Simulation summary

Within HSE06, SnSrNa2I6 (R3, rhombohedral) is found to have a calculated smallest direct gap of 3.764 eV. delafossite InCuO2 (-0.5% [0001] uniaxial strain) was studied in evGW@r2SCAN, where its calculated band gap equals 2.2 eV. Within PBEsol, GaScYN3 (P3m1, trigonal) (+1.5% [1-100] uniaxial strain) is found to have a calculated smallest direct gap of 1.682 eV. Pd10ZnCd (C2/m) was studied in r2SCAN, where its mean distance from the Cd site to its 12 nearest neighbours equals 2.803 Å. Within r2SCAN, BaNa2SiTe4 (I-42m, tetragonal) (remark: without LO-TO splitting) is found to have a top optical phonon of 347 cm-1. Within HSE12s, PbSr2Se3 (P-3m1, trigonal) is found to have a calculated smallest direct gap of 2.379 eV. SnSrS2 (Pm, monoclinic) (cell parameters taken from SrGeS2) was studied in r2SCAN, where its calculated band gap equals 0.8 eV. double perovskite ScBa2SbO6 was studied in N12, where its static permittivity equals 22. In the lab, ScBa2SbO6 (tetragonal) shows a static permittivity of 24.3 (at 1 MHz). Within TM, Ta2NbWO6 (R3) is found to have a volume of 11 Å³/atom. Within SCAN+rVV10, Pd4Mo (R-3m) is found to have a volume of 15 Å³/atom. RhCa3Sr (Pm-3m, cubic) was studied in r2SCAN, where its phonon-limited resistivity at 300 K equals 16 μΩ cm. Cd3Se2Te (Pmm2, orthorhombic) (cell parameters taken from Hg3Se2Te) was studied in HSE06, where its calculated smallest direct gap equals 1.298 eV.